Within r2SCAN+rVV10, rhombohedral MgSn4Te5 (space group R-3m, no. 166) is found to have a N(EF) of 0.002 per eV per atom.

Ti2FeAs (space group P21/m) was studied in DFT-r2SCAN, where its N(EF) equals 0.61 per eV per atom.

Within DFT-r2SCAN, orthorhombic osmium diboride (space group Pmmn, no. 59) is found to have a N(EF) of 0.18 per eV per atom.

Within DFT-r2SCAN, tetragonal Fe12Ti (space group I4/mmm, no. 139) is found to have a N(EF) of 0.52 per eV per atom.